Calculated properties

We ran r²SCAN+rVV10 on the reaction 1/2 Br2(g) → Br(surface) on Rh(111) slab, initially bare, with Br surface coverage of 12.1 atoms per square nanometre (0.75 nm² cell) (remark: this method missed its lab check; a rebuilt layer, which a real surface needn't reach; r2SCAN+rVV10's magnetism here may be an artefact) and found that its mean differential reaction energy over the range from zero to this coverage is -1.42 eV and its mean reaction energy between 8.0 nm⁻² and this coverage is -0.56 eV.